Simulation summary

VZrS3Se (space group Cm)
functional: rVV10
near-Fermi-level density of states (DOS, window half-width ≈ 0.2 eV): 0.506 states/eV per atom
spin polarisation near the Fermi level: 92.09 %
largest single-site spin moment (m_max): 1.066 Bohr magnetons

SnZnNa2Cl6 (space group R3)
functional: HSE06
computed E_gap: 3.8 eV

PbGe2 (space group Cm)
functional: TM
computed E_gap: 0.0 eV

Zn3MgSeS2Te (space group Amm2)
functional: PBEsol
volume per atom: 23 Å^3/atom